Calculated properties

* hydroxylated α-cristobalite SiO₂(101) with 4.9 single silanols per nm², reaction O-H* + Y(MeCp)3 → O-Y(MeCp)2* + MeCpH (first ligand exchange), surface cell area 1.63 nm²: RPBE//r2SCAN+rVV10 (remark: not checked against measurements) adsorption energy prior to reaction, negative for binding 0.25 eV, reaction energy ΔE, separated reactants → separated products -0.18 eV, reaction energy for the lowest-energy site found, between separated reactants and separated products -0.36 eV, E(adsorbed products) − E(separated reactants), before desorption -0.27 eV, desorption energy of the gaseous product 0.08 eV
* H-terminated Si(110) with one H per top-layer Si atom, reaction Si-H* + MoO2Cl2 → Si-MoO2Cl* + HCl (ligand exchange on a hydrogen-ended surface), surface cell area 1.25 nm²: rev-vdW-DF2//r2SCAN+rVV10 (remark: not checked against measurements) adsorption energy prior to reaction, negative for binding -0.31 eV, reaction energy ΔE, separated reactants → separated products 0.78 eV, E(adsorbed products) − E(separated reactants), before desorption 0.61 eV, desorption energy of the gaseous product 0.17 eV